DFT results

## short-circuited Mo(110)/wurtzite Al₀.₆₇Sc₀.₃₃N(0001)/Mo(110) capacitor, 8 cation planes thick, ordered alloy with zigzag chains of the rarer cation, at -1% biaxial strain, bcc Mo strained to fit the film, abrupt single-domain model, planes counted from the interface that the polarization points away from
r2SCAN+rVV10 results
remark: not checked against measurements; the electrode is strained by up to 5.3%
cation ⟨q_Bader⟩ in cation layer 1: 2.19 e
cation ⟨q_Bader⟩ in cation layer 2: 2.23 e
cation ⟨q_Bader⟩ in cation layer 3: 2.23 e
cation ⟨q_Bader⟩ in cation layer 4: 2.22 e
cation ⟨q_Bader⟩ in cation layer 5: 2.22 e
cation ⟨q_Bader⟩ in cation layer 6: 2.22 e